Computed values

Task: estimate the HSE06 + spin-orbit coupling result for BiP₅ (space group #11).
Answer: Seebeck coefficient α without doping (third most conductive axis, T = 300 K) -6 μV K⁻¹, Seebeck coefficient α without doping (third most conductive axis, T = 600 K) -41 μV K⁻¹ and Seebeck coefficient α without doping (third most conductive axis, T = 900 K) -62 μV K⁻¹

Q: What does r²SCAN + spin-orbit coupling give for wurtzite indium nitride (remark: The undoped crystal's own electrons and holes change the coefficient by 10 μV/K or more up to 10¹⁹ per cm³ at 300 K, up to 10²⁰ at 600 K and up to 10²⁰ at 900 K, and the second set's often at heavier doping and lower temperature too. Those values, of which some even have their sign reversed, hang on the gap, and on giving electrons and holes the same relaxation time. r2SCAN usually makes a gap too narrow. HSE06 gives these bands a gap of 0.68 eV)?
A: The Sa (undoped, 300 K) is -100 μV K⁻¹, the Sa (undoped, 600 K) is -87 μV K⁻¹, the Sa (undoped, 900 K) is -81 μV K⁻¹, the thermoelectric power of the undoped crystal parallel to the c axis at room temperature is -106 μV K⁻¹, the thermoelectric power of the undoped crystal parallel to the c axis at 600 K is -94 μV K⁻¹ and the thermoelectric power of the undoped crystal parallel to the c axis at 900 K is -87 μV K⁻¹.